* Co(0001) coating on TiO2-ended cubic perovskite-structured SrTiO3(001): r2SCAN+rVV10 interfacial distance 1.86 Å
* Rh(001) coating on fluorite-structured CaF2(111): r2SCAN+rVV10 interfacial distance 2.39 Å
* Pd(001) coating on bixbyite-structured Sc2O3(110): r2SCAN+rVV10 interfacial distance 2.00 Å